Computed values

* AuInCl4 in C2/c: r2SCAN+rVV10 lowest zone-centre optical mode frequency 13 cm^-1, highest phonon frequency at Γ with the non-analytical term correction 328 cm^-1
* ZnSb2 in P43212: r2SCAN+rVV10 lowest zone-centre optical mode frequency 41 cm^-1, highest phonon frequency at Γ with the non-analytical term correction 201 cm^-1
* KSeCN in Pbcm: r2SCAN+rVV10 lowest zone-centre optical mode frequency 48 cm^-1, highest phonon frequency at Γ with the non-analytical term correction 2082 cm^-1
* Pb2SnF6 in Pnma: r2SCAN+rVV10 lowest zone-centre optical mode frequency 18 cm^-1, highest phonon frequency at Γ with the non-analytical term correction 404 cm^-1, smallest eigenvalue of the total (electronic + ionic) static dielectric tensor 30.49
* CsLiTiSe3 in Cmc21: r2SCAN+rVV10 lowest zone-centre optical mode frequency 36 cm^-1, highest phonon frequency at Γ with the non-analytical term correction 456 cm^-1
* Ba2La2N3Br in R-3m: r2SCAN+rVV10 lowest zone-centre optical mode frequency -146 cm^-1, highest phonon frequency at Γ with the non-analytical term correction 462 cm^-1
* MgSn(BO3)2 in R-3: r2SCAN+rVV10 lowest zone-centre optical mode frequency 217 cm^-1, highest phonon frequency at Γ with the non-analytical term correction 1416 cm^-1
* SrMg2Sb2 in P-3m1: r2SCAN+rVV10 lowest zone-centre optical mode frequency 78 cm^-1, highest phonon frequency at Γ with the non-analytical term correction 265 cm^-1, average polar-mode frequency ⟨ω⟩ 139 cm^-1
* ThNF in P-3m1: r2SCAN+D4 lowest zone-centre optical mode frequency 30 cm^-1, highest phonon frequency at Γ with the non-analytical term correction 641 cm^-1, smallest eigenvalue of the total (electronic + ionic) static dielectric tensor 10.91
* CsBi3Se5 in Pnma: r2SCAN+rVV10 lowest zone-centre optical mode frequency 17 cm^-1, highest phonon frequency at Γ with the non-analytical term correction 200 cm^-1, average polar-mode frequency ⟨ω⟩ 73 cm^-1
* LiTl2YCl6 in Fm-3m: r2SCAN+rVV10 lowest zone-centre optical mode frequency -56 cm^-1, highest phonon frequency at Γ with the non-analytical term correction 332 cm^-1
* Ruddlesden-Popper Rb3Cd2Cl7: r2SCAN+rVV10 lowest zone-centre optical mode frequency 30 cm^-1, highest phonon frequency at Γ with the non-analytical term correction 290 cm^-1, average polar-mode frequency ⟨ω⟩ 65 cm^-1
* ZnIBr3 in Fddd: r2SCAN+rVV10 lowest zone-centre optical mode frequency 4 cm^-1, highest phonon frequency at Γ with the non-analytical term correction 238 cm^-1
* KSnSb in P63mc: r2SCAN+rVV10 lowest zone-centre optical mode frequency 35 cm^-1, highest phonon frequency at Γ with the non-analytical term correction 182 cm^-1
* LiY3SiS7 in P63: r2SCAN+rVV10 lowest zone-centre optical mode frequency 63 cm^-1, highest phonon frequency at Γ with the non-analytical term correction 578 cm^-1, average polar-mode frequency ⟨ω⟩ 150 cm^-1
* Rb2WSe4 in Pnma: r2SCAN+rVV10 lowest zone-centre optical mode frequency 20 cm^-1, highest phonon frequency at Γ with the non-analytical term correction 330 cm^-1